DFT results

Au1 Ge1 Sm1 (space group P6$_3$mc) by DFT (r2SCAN) → enthalpy of formation -0.9 eV atom⁻¹
Ba2In2O5 (space group P21/c) by DFT (r2SCAN) → enthalpy of formation -2.1 eV atom⁻¹